Simulation summary

bixbyite In₂O₃ (Ia3̄), pair made of Ge replacing In and N replacing O, charge +3, C1 symmetry, atom: the defect's N, with 1 O and 1 Ge as neighbours / r²SCAN / highest single-atom vibrational wavenumber with all other atoms frozen 812 1/cm / Einstein wavenumber along the intermediate principal axis (all other atoms fixed) 622 1/cm / lowest principal Einstein frequency of the atom with the rest of the lattice held fixed 242 1/cm
reaction Al(N(CH3)2)(acac)* → Al(acac)* + N(CH3)2* on Al-terminated NiAl(100), acac: acetylacetonate / rev-vdW-DF2 / r(Al···N) of the scissile bond in the transition structure 3.29 Å / ν_imag of the transition state (magnitude, slab frozen) 106 1/cm / q_ads(TS), net Bader charge -2.50 e / ZPE correction to the forward barrier 0.00 eV
amorphous indium gallium zinc oxide with an atomic ratio of In:Ga:Zn = 2:1:2, O atom (bonded to 3 In; 3.33 Å from the defect) at an O vacancy (charge 0; the missing O was bonded to 2 In and 2 Ga; nearest metals In at 1.9 Å, Ga at 2.1 Å, Ga at 2.2 Å, In at 2.4 Å and Zn at 2.9 Å) / LAK on r2SCAN geometries (remark: such values missed their lab check; a learned potential made the glass; it may ionize in a larger cell) / C_Q(¹⁷O) 4.70 MHz
oxygen vacancy (V_O) in the vicinity of the HfO₂/GaN(0001) interface, 1.9 Å into the amorphous HfO2 from interface 2, the N face, (000-1), of GaN against HfO2, at a site bonded to 2 Hf / HSE (remark: one site in one model; a nearby site is lower; a lower state of another sort isn't counted; includes a wider rearrangement of the stack; not converged with the cell's size; a lower structure may be missing; this method missed its lab check) / effective correlation energy U_eff at charge state +1 -0.48 eV
a free-standing (001) film of 6 cation layers cut from polar orthorhombic (Pca21) Hf0.5Zr0.5O2, polar axis c, Hf and Zr in alternate planes, 1×2 cell, with 2 × (OH⁻ added on the positive face and H⁺ added on the negative face), doped with 1 N for O and 1 F for O per 53 Å² cell, dopants in the outermost cation layer at the polarization's negative face / one-shot HSE06 on r2SCAN+rVV10 orbitals and geometries (remark: not checked against measurements; sensitive to the arrangement of H; the k-mesh can miss a band edge) / ionization potential of the positively poled surface 7.63 eV / ionisation energy at the polarisation's negative face 7.51 eV / E_vac − E_CBM at the positive polar face 2.22 eV / electron affinity (negative polarization face) 2.10 eV / calculated E_gap (counting any surface states) 5.4 eV
polar orthorhombic (Pca21) ZrO₂ with Ba on 6.25% of the cation sites and Ta on 12.5% of the cation sites, stress-free, one quasi-random Zr26Ta4Ba2O64 cell, uniform polarization reversal through the tetragonal structure / HSE06 on r2SCAN+rVV10 geometries / calculated E_gap (at the transition state) 4.9 eV
Sn replacing Si at the (211) twin in C11b-structured WSi₂, one solute atom per 0.85 nm² / GGA-PBEsol (remark: not checked against measurements) / solute binding energy at the most stable site relative to a substitutional site in bulk WSi₂, negative if bound -1.11 eV
the gas-phase protolysis Rh(OH)2Cl + H2O → Rh(OH)3 + HCl / transition-state theory with Eckart tunneling on PBE0-D3(BJ)//ωB97X-D3(BJ) (remark: the same calculation in ωB97M-V missed its lab check on rates) / log10 k at 100 °C (high-pressure limit, k in cm³ molecule⁻¹ s⁻¹) -21.1 / log10 k at 200 °C (high-pressure limit, k in cm³ molecule⁻¹ s⁻¹) -19.4 / log10 k at 300 °C (high-pressure limit, k in cm³ molecule⁻¹ s⁻¹) -18.3 / log10 k at 400 °C (high-pressure limit, k in cm³ molecule⁻¹ s⁻¹) -17.5
Si (Fd3̄m), Zn_i at the core of the undissociated 60° dislocation, Burgers vector 1/2⟨110⟩, line along ⟨110⟩, glide plane (111), core structure: glide set, with a 5/7 ring and its core atoms paired along the line, one defect per 15.4 Å of line / dielectric-dependent r2SCAN hybrid on r2SCAN geometries (remark: the same calculation in r2SCAN missed its lab check) / dislocation binding energy with the Fermi level at the middle of the band gap, positive if attractive, defect charge +1 in the bulk and 0 at the dislocation core 1.48 eV
Cu₂O(111) (clean surface), surface Cu atom (bonded to H and O, and to 2 Si of the adsorbate; 0.1 Å below the adsorbate-free surface's top heavy atom) beside reacted Si2H6 (split into SiH3 (on Cu and O) and SiH3 (on Cu)), coverage 0.81 per nm² / HSE06 ΔSCF on r2SCAN+rVV10 geometries (remark: its lab check passed, but had no case like this; another termination may be more stable; the surface is metastable, as it has a lower form; includes a rearrangement of the slab; other products may be lower; less sure for a transition metal in a compound) / Cu 2p3/2 relative binding energy (substrate line set to zero) 0.97 eV
quartz-type GeO₂, pair made of Al replacing Ge and N replacing O, charge +1, spin 1/2, about C1 symmetry, nucleus: Ge with 4 O at 1.72 to 1.88 Å, 2.92 Å from the atom with the most spin / r2SCAN on HSE06 geometries / ⁷³Ge quadrupolar coupling constant -55.3 MHz / atomic spin population (Voronoi partitioning) 0.002 electrons
the first intermediate in the aqueous cleavage of the Si-O bond of Si(CF3)(OH)2-OSiH3 (a cluster model of a low-k film or a silane's monolayer) by HF with H3O⁺, 3 further explicit waters, etchant at 1 mol/L, its parts already together, associative path; at this point: adduct / B3LYP-D4/C-PCM / distance between the central Si and the leaving O 1.652 Å / silicon–fluorine distance in the new bond 1.731 Å / ∠(new ligand–central atom–leaving group) 92 °
AlMo₃ (Pm3̄n), Co replacing Al, rich limits set by the pure elements or spontaneous vacancies, ignoring other compounds / optB86b-vdW on r2SCAN geometries (remark: not checked against measurements) / solution energy of Co under Mo-rich conditions, relative to bulk Co 0.52 eV / solution energy of Co under Al-rich conditions, relative to bulk Co 1.43 eV
hydroxylated rutile SnO₂(110) (OH_t 4.7 nm⁻², OH_br 4.7 nm⁻²), surface O atom (bonded to Sn, and to Si of the adsorbate; accepting an H bond from O; level with the adsorbate-free surface's top heavy atom) beside the adsorbed product of the step O-H* + Si2Cl6 → O-Si(SiCl3)Cl2* + HCl (SiCl3 = trichlorosilyl), coverage 0.78 per nm² / HSE06 ΔSCF on r2SCAN+rVV10 geometries (remark: its lab check passed, but had no case like this; the product may have lower forms) / O 1s BE (vs. E_vac of the adsorbate-free surface, one-point calibration to experiment) 536.28 eV / O 1s relative binding energy (substrate line set to zero) 0.25 eV
a single Ta adatom on Cu(110) under 3% of biaxial compression / r2SCAN+rVV10 (remark: this method missed its lab check on metal adatoms; the adatom is metastable, as it's lower once it enters or rearranges the surface; the adatom is partly embedded, or the surface buckles under it) / Ead, free-atom reference (negative for exothermic adsorption) -5.647 eV
GaAs (F4̄3m), germanium replacing arsenic at the gallium core of the Lomer edge dislocation, Burgers vector 1/2⟨110⟩, line along ⟨110⟩, glide plane (001), core structure: 5/7 ring, one defect per 16.0 Å of line / HSE06 on r2SCAN geometries (remark: not checked against measurements; the crystal between the cell's cores is strongly sheared) / equilibrium charge state q at the dislocation core for EF = E_VBM + 47% of Eg -1 e / equilibrium charge state q in the bulk for EF = E_VBM + 47% of Eg -1 e
adsorbate-free Rh (111) facet, N atom (bonded to H and 2 C, and to Rh of the surface) of intact adsorbed HNEtMe, coverage 1.01 per nm² / RPBE ΔSCF on r2SCAN+rVV10 geometries (remark: not checked against measurements) / core-level N 1s binding-energy shift (relative to N bonded to H and 2 C in gaseous HNEtMe, after adding the adsorbate-free surface's work function) 0.10 eV
SiGe (F-43m) with Mn replacing 1.56% of the Ge atoms (3.7×10²⁰ cm⁻³), ordered alloy, periodic array of neutral dopants, at the undoped r2SCAN lattice, no spin-orbit coupling / LAK on r2SCAN geometries (remark: not checked against measurements; its carriers are neither clearly free nor bound; the valence band edge is ill-defined) / doping-induced energy shift of the lowest VBM sublevel, majority spin -0.177 eV / spectral weight, lowest split VBM level (majority spin) 66 % / ΔE_VBM (doped − undoped, 2nd-lowest sublevel, maj. spin) 0.576 eV / majority-spin spectral weight of the second-lowest level of the split valence band edge 32 %
amorphous Si3N4 with 4.3 NH2 and 4.3 NH per nm², etch step (*N)2(*NH)Si(NH2) + HF(g) + H2O(g) → (*N)2(*NH)SiF + H2O(g) + NH3(g) (HF replacing NH2, with H2O as the proton's relay), at the Si that starts bonded to N at 1.71, N at 1.71, N at 1.81 and N at 1.85 Å, whose 1.71 Å bond breaks, 1.16 nm² cell / HSE06-D3(BJ)//r2SCAN+rVV10 (remark: r2SCAN+rVV10 missed its lab check on barriers; a higher saddle may lie on the way; its edge-sharing tetrahedra may be unusually reactive; one patch of a glass that a learned potential made; one site of one small amorphous model; the saddle covers only part of the step; the surface is metastable, as it has a lower form) / activation barrier relative to the adsorbed reactants 1.33 eV / ETS (relative to separated reactants) -0.36 eV / E(TS) − E(adsorbed products) 1.50 eV
CaF2 (Fm-3m), interstitial F, net spin 1 μB at charge 0 and 0 μB at charge -1 / DD-r2SCAN (remark: such barriers missed their lab check, and real ones can be far lower) / Marcus barrier for hole capture in charge state -1 0.31 eV
polar orthorhombic (Pca21) HfO₂ with Al on 6.25% of the cation sites and Mo on 3.12% of the cation sites, stress-free, one quasi-random Hf29Al2MoO64 cell, lowest unconstrained path found for polarization reversal in 32 formula units / LDA (remark: not checked against measurements; the saddle is unconfirmed) / polarization reversal barrier 39.7 meV per formula unit
scandium and molybdenum co-doped HfO₂, antipolar orthorhombic phase (Pbca), at 6.25% and 3.12% of cation sites, respectively, stress-free, one quasi-random Hf29Sc2MoO64 cell / r²SCAN (remark: not checked against measurements) / relative energy with respect to the ferroelectric Pca2_1 phase -12.2 meV per formula unit
initially unpassivated tungsten (100) surface with fluorine adsorbed to an areal density of 30.0 atoms/nm², 0.80 nm² cell / r2SCAN+rVV10 (remark: a rebuilt layer, which a real surface needn't reach; r2SCAN+rVV10's magnetism here may be an artefact) / number of broken back bonds per cell 11
amorphous ternary oxide containing gallium and zinc in a mole ratio of 5 to 1, O atom (bonded to 2 Ga and 1 Zn; 3.22 Å from the defect) at an O vacancy with one H 3.9 Å away (charge +1; as H on metal; the missing O was bonded to 3 Ga; the metals nearest to the vacant site are Ga at 1.8 Å, Ga at 2.1 Å, Ga at 2.4 Å, Ga at 2.9 Å and Ga at 3.2 Å) / LAK on r2SCAN geometries (remark: such values missed their lab check; a learned potential made the glass) / C_Q(¹⁷O) 2.67 MHz
TiRu (Pm3̄m), cleavage fracture on (111) planes, cut between atomic planes 0.89 Å apart, with Ti outermost on one side and Ru on the other / PBEsol on rescaled r2SCAN geometries (remark: not checked against measurements; may be of another magnetic state) / relaxed cleavage energy (sum over both faces, 1×1 cell) 6.37 J m-2 / unrelaxed cleavage energy (total for both faces) 6.82 J m-2 / σ_max of the rigid traction–separation curve (estimated at the r²SCAN peak position) 39.0 GPa
ZnF2(101), reaction Zn* + 2 F* → Zn vacancy + ZnF2(g) at a top Zn atom (originally bonded to 5 F), 1.32 nm² cell / RPBE//r2SCAN+rVV10 (remark: not checked against measurements) / etch product desorption energy 2.06 eV
unsupported 6-cation-layer Hf₀.₅Zr₀.₅O₂ (001) slab cleaved from the antipolar Pbca phase, indexed on a 10.0 × 5.2 × 5.1 Å cell, Hf and Zr in alternate planes, bare, doped with 2 Y for Hf and 1 O vacancy per 53 Å² cell, dopants in the second cation layer / r2SCAN on r2SCAN+rVV10 geometries (remark: the same calculation in r2SCAN+rVV10 missed its lab check; includes a lasting rearrangement of the host; includes a rearrangement of a face with the dopants in the middle) / segregation energy of Y dopants from mid-film sites (negative if energetically favourable) -0.501 eV per Y
α-cristobalite SiO₂ (101) with silanol number αOH = 4.9 nm⁻² (single silanols), Mo atom (in C4H13MoN2O; bonded to 2 N and O, and to O of the surface) of the adsorbed product of the step O-Mo(NMe2)3* + H2O → O-Mo(NMe2)2(OH)* + HNMe2 (earlier: Mo(NMe2)4 binds at O-H and loses NMe2 as HNMe2), coverage 0.61 per nm² / r2SCAN on r2SCAN+rVV10 geometries (remark: not fully relaxed in its magnetic state; the product may have lower forms) / ground-state partial charge on Mo from Bader analysis 1.97 e / final-state partial charge on Mo from Bader analysis, including the charge of the core hole 1.82 e / change in adsorbate Bader electron population from the ground state to the core-hole state (overestimates electron transfer) 0.24
polar orthorhombic (Pca21) Hf0.5Zr0.5O2 with Mg on 6.25% of the cation sites and compensating vacancies on 3.12% of the O sites, clamped to the polar phase's (001) plane at -2% biaxial strain, in its own lowest orientation, one quasi-random Hf15Zr15Mg2O62 cell / r²SCAN (remark: not checked against measurements) / total energy relative to the ferroelectric orthorhombic (Pca2_1) film -25.1 meV per formula unit
monoclinic HfO2 (P21/c), S on O's site next to Zr on Hf's site, charge -1, spin 1/2, on the O site with 3 Hf at a mean 2.08 Å, about C1 symmetry, nucleus: Zr with 6 O at 2.18 to 2.28 Å and 1 S at 2.40 Å, part of the defect and with the most spin / DD-PBE0 on HSE06 geometries (remark: hardly checked against measurements for such a metal; the orbital term is left out, and may be large; the isotropic part lacks core polarization) / ⁹¹Zr dipolar hyperfine term T (A∥ = a_iso + 2T) 12.6 MHz
TiSi₂(131) surface step SiFI₃(ad) → SiI₃(ad) + F(ad) (Strukturbericht C54, Si/Ti-terminated, cell edges a < b < c) / harmonic transition-state theory on rev-vdW-DF2 (remark: this method missed its lab check on barriers; the path may rise further; it probably has a faster way to split; only an estimate, as no saddle converged) / base-10 logarithm of the per-site reverse rate constant in s⁻¹ at 300 °C and unit coverages -2.8 / log10 of the fraction of gas-phase collisions with the surface that lead to reaction at 300 °C 0.0
Al–P bond cleavage in AlCl₂(H₂O)-PH₂ (a cluster model of AlP) by H₃PO₄ in aqueous solution, 3 further explicit waters, etchant at 1 mol/L, a path on which the metal first binds the new group / ωB97M-V/SMD//B3LYP-D4 (remark: this method missed its lab check; includes the metal's uptake of water; the metal may hold too few waters) / ΔGPC relative to isolated reactants (T = 25 °C) -119.2 kJ/mol